[GGA-PBEsol] AlGaB2N4 (space group No. 38): lowest optical phonon at the zone centre (negative if imaginary) = 196.6 cm⁻¹, mean electronic relative permittivity = 5.172, long-wavelength refractive index (mean over directions) = 2.274
[MACE-MPA-0 (machine-learned potential)] Nb2Ta (space group C2/m), +0.5% uniaxial strain along [100]: lowest optical phonon at the zone centre (negative if imaginary) = 138.1 cm⁻¹
[r²SCAN] In2CdAg3Pd3Pt3 (space group No. 35): lowest optical phonon at the zone centre (negative if imaginary) = 63.39 cm⁻¹
[r²SCAN] Zn4MgSSe4 (space group No. 119), +2% uniaxial strain along [001], other dimensions held: lowest optical phonon at the zone centre (negative if imaginary) = 50.07 cm⁻¹
[GGA-PBEsol] AlBN2 (space group No. 26), -1.2% biaxial strain in the (100) plane: lowest optical phonon at the zone centre (negative if imaginary) = 252.6 cm⁻¹, mean lattice thermal conductivity at 300 K = 73.94 W/(m K), mean lattice thermal conductivity at 300 K with a single isotope of each element = 75.08 W/(m K)
[HSE] Ni5Al3 intermetallic (space group No. 65), +2% biaxial strain in the (100) plane: lowest optical phonon at the zone centre (negative if imaginary) = 114.2 cm⁻¹
[rVV10] SbN9 (space group No. 148), at 8 GPa: lowest optical phonon at the zone centre (negative if imaginary) = 81.25 cm⁻¹
[r²SCAN] calcium strontium germanide (CaSrGe) (space group No. 216): lowest optical phonon at the zone centre (negative if imaginary) = 138.2 cm⁻¹, mean lattice thermal conductivity at 300 K = 3.125 W/(m K), mean lattice thermal conductivity at 300 K with a single isotope of each element = 3.159 W/(m K)
[r²SCAN] HgCu2SiSeS2Te (space group No. 8), -1.5% uniaxial strain along [100]: lowest optical phonon at the zone centre (negative if imaginary) = 20.05 cm⁻¹
[r²SCAN] barium gallium oxide (Ba2Ga2O5) (space group No. 12): lowest optical phonon at the zone centre (negative if imaginary) = 72.08 cm⁻¹, mean electronic relative permittivity = 3.843, long-wavelength refractive index (mean over directions) = 1.960
[HSE] Hg2Cd5S6Se (space group No. 44), +2% uniaxial strain along [100], other dimensions held: lowest optical phonon at the zone centre (negative if imaginary) = 25.40 cm⁻¹
[LDA] InCu intermetallic (space group No. 194), at 5 GPa: lowest optical phonon at the zone centre (negative if imaginary) = 121.1 cm⁻¹